DFT (LDA) run on MgSn5O6 [No. 8], neutral V_O (site 2 of 3), supercell size: 36 atoms, reference: pure elements (remark: doubtful: it includes the strain energy of another functional's geometry) finished: ΔE_f = 4.57 eV
EAM (force field) run on Cu [No. 225], neutral V_Cu, supercell size: 27 atoms, reference: pure elements finished: ΔE_f = 1.29 eV [measured: Cu (Fm-3m): vacancy formation energy 1.3 eV (monovacancy formation enthalpy, quenching)]
RPBE run on orthorhombic BaTiO3, neutral V_Ti, referenced to the elemental phases, 30 atoms per supercell, biaxial ε_∥ = +2.4% in (001) (remark: doubtful: it includes the strain energy of another functional's geometry) finished: ΔE_f = 13.71 eV
SevenNet-0 (machine-learned potential) run on ordered Zr0.25Ti0.75N [No. 65], neutral V_N (next to 4 Ti and 2 Zr), supercell size: 32 atoms, reference: pure elements finished: ΔE_f = 2.72 eV
MACE-MPA-0 (machine-learned potential) run on SrCaRu2O6 [No. 38], neutral V_O (site 2 of 4), supercell size: 30 atoms, reference: pure elements finished: ΔE_f = 3.74 eV
DFT-PBEsol run on RbLuS2 [No. 166], neutral S_i, supercell size: 28 atoms, reference: pure elements (remark: doubtful: it includes the strain energy of another functional's geometry) finished: ΔE_f = 1.17 eV
DFT-PBE run on TiCuAl4 [No. 119], neutral V_Ti, supercell size: 24 atoms, reference: pure elements finished: ΔE_f = 1.56 eV
rSCAN run on Ge2SiN4 [No. 122], neutral V_Si, supercell size: 28 atoms, reference: pure elements (remark: doubtful: it includes the strain energy of another functional's geometry) finished: ΔE_f = 10.61 eV